Computed values

[r2SCAN+SOC] Ba3YSb3 (space group C2/c, No. 15), neutral Sb vacancy defect (VSb) (next to 6 Ba and 1 Y), relative to the pure elements, supercell of 28 atoms (remark: doubtful: it includes the strain energy of another functional's geometry): ΔE_f = 3.5 eV
[hybrid DFT (HSE06)] Nb3In (space group P4/mmm), neutral Nb vacancy (14-fold site), 32-atom cell, Nb-rich (remark: doubtful: it includes the strain energy of another functional's geometry): ΔE_f = 3.3 eV
[hybrid DFT (HSE06)] Mg3TiTa3N8 (space group R-3m, No. 166), neutral Ta-on-Mg antisite defect (TaMg), relative to the pure elements, supercell of 30 atoms (remark: doubtful: it includes the strain energy of another functional's geometry): ΔE_f = -0.5 eV
[r2SCAN+SOC] Sr3TaGa2O9 (space group P-3m1, No. 164), neutral Sr vacancy defect (VSr) (site 1 of 2), relative to the pure elements, supercell of 30 atoms: ΔE_f = 10.1 eV